{"formula": "α-cristobalite SiO2(101) with a single-silanol density of 4.9 nm⁻²", "case": "band of the antisymmetric C-H stretch of CH3 bonded to two Al (the lower in wavenumber of 2 such; one mode per cell) at the reacting site after the step O-SiMe3* + Al2Me6 → O-Al2Me5* + SiMe4 (earlier: SiMe3(NMe2) binds at O-H and loses NMe2 as HNMe2), in-plane cell area of 1.6 nm²", "xc": "r2SCAN+rVV10", "remark": "not checked against measurements; the product may have lower forms", "infrared intensity (per cell, field normal to the surface) [km/mol]": 0.7}